Simulation summary

CsBiN (space group C2/m) by DFT-PBEsol => formation energy -0.3 eV/atom
monoclinic ordered Ga2Se2.5S0.5 (space group #8) by DFT-HSE06 => formation energy -0.7 eV/atom
monoclinic Nb3VS10 (space group #6) by r2SCAN+D3(BJ) => formation energy -0.9 eV/atom
tetragonal ordered CdS0.25Se0.25Te0.5 (space group #111) by TPSS (remark: doubtful: it includes the strain energy of another functional's geometry) => formation energy -0.5 eV/atom
hexagonal AgCuAl (space group #187) by DFT-HSE06 => formation energy -0.1 eV/atom
antiperovskite La3InO (space group #221) by DFT-PBEsol => formation energy -1.5 eV/atom
W2IrCo (space group I4/mmm) by DFT-PBEsol => formation energy -0.1 eV/atom
rhombohedral YNaOS (space group #166) by GAM => formation energy -2.0 eV/atom
rhombohedral ordered MnHgS0.5Te1.5 (space group #160) by DFT (LDA) (remark: doubtful: it includes the strain energy of another functional's geometry) => formation energy 0.1 eV/atom
In2Al2SbAs3 (space group Cm) by DFT (LDA) => formation energy -0.3 eV/atom
tetragonal Ag5Sn2 (space group #123) by DFT-r2SCAN => formation energy 0.1 eV/atom
orthorhombic ordered Ga0.25Al0.75As0.25P0.5Sb0.25 (space group #38) by LAK (remark: doubtful: the cell isn't fully relaxed) => formation energy -0.5 eV/atom
Ti3C2N (space group I4/mmm) by DFT-r2SCAN => formation energy -1.4 eV/atom
triclinic Ag2HgCl3I (space group #1) by r2SCAN+D3(BJ) (remark: doubtful: it includes the strain energy of another functional's geometry) => formation energy -0.6 eV/atom
tetragonal Cu4In3AuSn4 (space group #121) by DFT-PBEsol => formation energy 0.0 eV/atom
GeBi4STe6 (space group P-3m1) by optPBE-vdW => formation energy -0.3 eV/atom